Q: What does LAK on r2SCAN geometries give for an H atom (neighbours Ga at 1.62 Å (which has 3 O), In at 2.19 Å (3 O); nearest O at 2.70 and 2.83 Å) at an O vacancy holding one H (charge 0; as H on metal; the missing O was bonded to 1 In, 1 Ga and 1 Zn; nearest metals In at 1.8 Å, Zn at 2.0 Å, Ga at 2.3 Å, In at 3.7 Å and Zn at 4.1 Å) in InGaZnO₄ in a low-density amorphous state at 4.75 g/cm³ (remark: a learned potential made the glass; this form is never the stable one in HSE06)?
A: The net s spin on the atom (in its PAW sphere) is 0.025 electrons.